First-principles data

- vacuum-separated Hf0.5Zr0.5O2 (211) slab containing 5 cation planes and constructed from the antipolar orthorhombic structure (space group Pbca), indices in the a, b, c = 10.0, 5.2, 5.1 Å setting, Hf/Zr alternating plane by plane, after adsorption of 8 H2O per side per 90 Å² cell: PBEsol on r2SCAN+rVV10 geometries (remark: not checked against measurements) energy measured from the monoclinic (P21/c) bulk and a reservoir of free H2O at 0 K -57.6 meV per cation, energy of the parent bulk crystal relative to the bulk monoclinic (P21/c) phase 40.9 meV per cation
- slab model of the monoclinic HfO2 (-111) surface (P21/c, free-standing, 5 cation layers), H2O coverage of 3 per 44 Å² on each side: r2SCAN on r2SCAN+rVV10 geometries (remark: not checked against measurements) energy measured from the monoclinic (P21/c) bulk and a reservoir of free H2O at 0 K -38.6 meV per cation
- slab model of the monoclinic ZrO2 (110) surface (P21/c, free-standing, 8 cation layers), H2O coverage of 1 per 39 Å² on each side: LDA on r2SCAN+rVV10 geometries (remark: not checked against measurements) energy measured from the monoclinic (P21/c) bulk and a reservoir of free H2O at 0 K 208.2 meV per cation